a mean-field microkinetic model on optB88-vdW//rev-vdW-DF2 (worse than guessing on published processes) run on thermal atomic layer deposition of molybdenum on Mo(321) from bis(cyclopentadienyl)molybdenum dihydride followed by O2 and then H2, doses: 10 Pa for 2 s then 100 Pa for 10 s then 100 Pa for 10 s, with 5 s purges (remark: this model missed its lab check; every site acts as a step edge in the model; the precursor already loosens a ligand as it lands; the model has no sink for the precursor's carbon, so any that stays limits growth; saturation is unsure, as dense layers rebuild the surface; self-limited growth) finished: net number of Mo atoms deposited per unit area per cycle at 300 °C = 2.1 atoms/nm², net number of Mo atoms deposited per unit area per cycle at 400 °C = 1.9 atoms/nm²